Computed values

the gas-phase reaction Ir(Me-amd)(CO)2 + NH2 → Ir(CH3NC(CH2)NCH3)(CO)2 + NH3 (Me-amd: N,N'-dimethylacetamidinate) was studied in ωB97M-V//ωB97X-D3(BJ) (remark: this method missed its lab check on activation energies), where its enthalpic barrier at 298 K from infinitely separated reactants along the doublet reaction path equals 28.5 kJ mol⁻¹. the gas-phase reaction MoCp2 + Si(OH)2(OSiH3)2 → MoH(OSi(OH)(OSiH3)2)Cp2 (second reactant: a molecular model of a geminal silanol; surface modeled: silica) was studied in ωB97M-V//ωB97X-D3(BJ) (remark: not checked against measurements), where its TS enthalpy relative to isolated reactants (triplet surface, T = 298 K) equals 75.5 kJ mol⁻¹. Within r2SCAN-D4//ωB97X-D3(BJ), the gas-phase insertion CrO2Cl2 + SiF2 → CrO2(SiClF2)Cl (remark: the same calculation in ωB97M-V missed its lab check on activation energies) is found to have a 298 K activation enthalpy for the singlet channel measured from the separated-reactant asymptote of 2.5 kJ mol⁻¹. Within PBE0-D3(BJ)//ωB97X-D3(BJ), the protolytic ligand substitution of WCl5(g) with CH3C(O)OH(g) that produces W(CH3C(O)O)Cl4(g) and releases HCl(g) (remark: the same calculation in ωB97M-V missed its lab check on activation energies; part of the path wasn't followed, so the barrier may be higher; strong spin-orbit coupling is left out) is found to have an enthalpic barrier at 298 K from infinitely separated reactants along the doublet reaction path of -1.6 kJ mol⁻¹. Within PW6B95-D3(BJ)//ωB97X-D3(BJ), the gas-phase protolysis TaH3Cp2 + CH3CH2OH → TaH3(CH3CH2O)Cp + CpH (remark: the same calculation in ωB97M-V missed its lab check on activation energies; part of the path wasn't followed, so the barrier may be higher) is found to have a 298 K activation enthalpy for the singlet channel measured from the separated-reactant asymptote of 138.0 kJ mol⁻¹. Within PW6B95-D3(BJ)//ωB97X-D3(BJ), the gas-phase protolysis NbH3Cp2 + HCl → NbH2Cp2Cl + H2 (remark: the same calculation in ωB97M-V missed its lab check on activation energies) is found to have a 298 K activation enthalpy for the singlet channel measured from the separated-reactant asymptote of 54.9 kJ mol⁻¹. the gas-phase reaction Hf(MeCp)2(CH3)2 + Si(O)(OSiH3)2 → Hf(OSi(OSiH3)2(cyclo[C(CH3)CHCHCHCH]))(MeCp)(CH3)2 (second reactant: a molecular model of a silanone, which is an Si=O; surface modeled: silica) was studied in PBE0-D3(BJ)//ωB97X-D3(BJ) (remark: not checked against measurements; a lower saddle may exist), where its 298 K activation enthalpy for the singlet channel measured from the separated-reactant asymptote equals 16.0 kJ mol⁻¹. Within PBE0-D3(BJ)//ωB97X-D3(BJ), the gas-phase ligand exchange IrCl3 + SiH3N(CH3)2 → Ir(N(CH3)2)Cl2 + SiH3Cl (remark: not checked against measurements; strong spin-orbit coupling is left out) is found to have a TS enthalpy relative to isolated reactants (triplet surface, T = 298 K) of -76.6 kJ mol⁻¹. Within r2SCAN-D4//ωB97X-D3(BJ), RhCl3 + CH3SH → Rh(CH3S)Cl2 + HCl (gas-phase protonolysis) (remark: the same calculation in ωB97M-V missed its lab check on activation energies; a ground state's spin is unsure) is found to have a TS enthalpy relative to isolated reactants (triplet surface, T = 298 K) of -93.1 kJ mol⁻¹. Within PW6B95-D3(BJ)//ωB97X-D3(BJ), the gas-phase protolysis MoCp2Cl2 + HCl → MoCpCl3 + CpH (remark: the same calculation in ωB97M-V missed its lab check on activation energies; spin-contaminated; part of the path wasn't followed, so the barrier may be higher) is found to have a 298 K activation enthalpy for the singlet channel measured from the separated-reactant asymptote of 135.3 kJ mol⁻¹. the bimolecular gas-phase exchange MoO2F2 + SiH2I2 → MoO2FI + SiH2FI was studied in PW6B95-D3(BJ)//ωB97X-D3(BJ) (remark: not checked against measurements), where its 298 K activation enthalpy for the singlet channel measured from the separated-reactant asymptote equals 30.2 kJ mol⁻¹. the gas-phase protolysis Rh(EtCp)(chd) + HBr → Rh(chd)Br + EtCpH (EtCpH: 1-ethylcyclopentadiene, chd: 1,3-cyclohexadiene) was studied in r2SCAN-D4//ωB97X-D3(BJ) (remark: the same calculation in ωB97M-V missed its lab check on activation energies; the saddle lies below the separated products), where its 298 K activation enthalpy for the singlet channel measured from the separated-reactant asymptote equals 36.8 kJ mol⁻¹. the gas-phase abstraction Rh(EtCp)(cod) + H → Rh(cyclo[CH2CH2CHCHCH2CHCHCH])(EtCp) + H2 (cod: 1,5-cyclooctadiene) was studied in PBE0-D3(BJ)//ωB97X-D3(BJ) (remark: the same calculation in ωB97M-V missed its lab check on activation energies), where its enthalpic barrier at 298 K from infinitely separated reactants along the doublet reaction path equals -1.2 kJ mol⁻¹. Within PW6B95-D3(BJ)//ωB97X-D3(BJ), the bimolecular gas-phase exchange MoO(CH3)3Cl + Al(CH3)3 → MoO(CH3)4 + Al(CH3)2Cl (remark: not checked against measurements; the saddle lies below the separated products; a lower saddle may exist) is found to have a 298 K activation enthalpy for the singlet channel measured from the separated-reactant asymptote of -31.5 kJ mol⁻¹. the bimolecular gas-phase exchange Ti(CH3)Cl3 + SiH(CH3)3 → TiHCl3 + Si(CH3)4 was studied in PBE0-D3(BJ)//ωB97X-D3(BJ) (remark: not checked against measurements), where its 298 K activation enthalpy for the singlet channel measured from the separated-reactant asymptote equals 103.5 kJ mol⁻¹. SnH3Cl + H2 → SnH4 + HCl (gas-phase protonolysis) was studied in PBE0-D3(BJ)//ωB97X-D3(BJ) (remark: the same calculation in ωB97M-V missed its lab check on activation energies), where its 298 K activation enthalpy for the singlet channel measured from the separated-reactant asymptote equals 174.8 kJ mol⁻¹.